As measured, MgTi2O5 (Cmcm) has a formation enthalpy of -2509.3 kJ/mol (298 K, solution calorimetry). We ran GGA-PBE on pseudobrookite magnesium dititanate (remark: doubtful: it includes the strain energy of another functional's geometry) and found that its formation energy is -2.96 eV per atom.
We ran GGA-PBE on a (001) film of Ti (about 12 Å thick) and found that its density of states within about 0.2 eV of the Fermi level is 2.126 states/eV per atom.
When the neutral v_N defect in Ge₂SiN₄ (space group I-42d, no. 122) (supercell size: 28 atoms, reference: pure elements) is calculated with DFT-LDA (remark: doubtful: it includes the strain energy of another functional's geometry), the formation energy is 3.94 eV.
When ReWMo2P4I4 (space group Pm) is calculated with r²SCAN (remark: doubtful: it includes the strain energy of another functional's geometry), the formation energy is 0.03 eV per atom.
When the (100) facet of ordered Hf₀.₅Ti₀.₅O₂ (space group Pmn2₁, no. 31) (3.9 Å thick) is calculated with HSEsol, the electron affinity is 2.86 eV.
We ran revTPSS on a sheet of ordered W₀.₅Mo₀.₅Te₂ (space group Pmma, no. 51) (number of layers: 1) and found that its ionization energy is 4.85 eV.
When ordered YHfZr₁.₅Ti₀.₅ (space group Fmm2, no. 42) is calculated with PW91 (remark: doubtful: it includes the strain energy of another functional's geometry), the energy of mixing from YHfZr2 and YHfTi2 in the Pmm2 structure is 8.718 meV/atom.
We ran GGA-PBE on the (11-20) facet of NiSnSb₂ (space group R3m, no. 160) (8.3 Å thick) and found that its density of states within about 0.2 eV of the Fermi level is 0.507 states/eV per atom.